First-principles data

* Ag3CuAu2Sn2 (Amm2), on the lattice of Ag3CuNi2Sn2: HSEsol density of states within about 0.2 eV of the Fermi energy 0.204 states/eV per atom
* Ca3ZnAl3Ge2 (P-62m): r2SCAN+SOC density of states within about 0.2 eV of the Fermi energy 0.307 states/eV per atom
* CuScSn (P63mc), on the lattice of CuTiSn: r²SCAN density of states within about 0.2 eV of the Fermi energy 0.428 states/eV per atom
* Ta-Pd compound TaPd (P4/nmm), +3% biaxial strain in (001), no Poisson relaxation: GGA-PBEsol density of states within about 0.2 eV of the Fermi energy 0.582 states/eV per atom, ⟨v_F⟩ 4.257 10⁵ m/s, E_strain 42.85 meV/atom, average in-plane stress (σ_xx + σ_yy)/2 (tensile > 0) 13.15 GPa
* Lu2Pd2PBiO2 (P4mm): GGA-PBEsol density of states within about 0.2 eV of the Fermi energy 0.624 states/eV per atom, Voigt–Reuss–Hill shear modulus 22.91 GPa, E_VRH 62.72 GPa, C11 124.5 GPa, C12 92.56 GPa, C13 58.59 GPa
* Mo-Cu-Al compound MoCuAl4 (P4/mmm): LDA density of states within about 0.2 eV of the Fermi energy 0.438 states/eV per atom
* palladium tin antimonide PdSnSb (F-43m), in the unit cell of NiSnSb: SCAN density of states within about 0.2 eV of the Fermi energy 0.500 states/eV per atom, ⟨v_F⟩ 7.901 10⁵ m/s
* MoTiSi2C4 (P3m1), 16 GPa: r2SCAN+SOC density of states within about 0.2 eV of the Fermi energy 0.217 states/eV per atom
* B8 aluminium arsenide: GGA-PBEsol density of states within about 0.2 eV of the Fermi energy 0.207 states/eV per atom, ⟨v_F⟩ 6.626 10⁵ m/s
* Cu-In compound Cu2In (Cmcm), under biaxial strain of +1.5% in the (001) plane: r²SCAN density of states within about 0.2 eV of the Fermi energy 0.268 states/eV per atom, E_strain 1.820 meV/atom, average in-plane stress (σ_xx + σ_yy)/2 (tensile > 0) 1.419 GPa
* Lu3AsS2 (P-3m1): LDA density of states within about 0.2 eV of the Fermi energy 0.333 states/eV per atom
* Mg-Pt-Pd compound Mg2PtPd (P4/mmm): HSE12s density of states within about 0.2 eV of the Fermi energy 0.191 states/eV per atom, ⟨v_F⟩ 12.73 10⁵ m/s, Voigt–Reuss–Hill shear modulus 56.51 GPa, E_VRH 145.6 GPa, C11 200.0 GPa, C12 57.40 GPa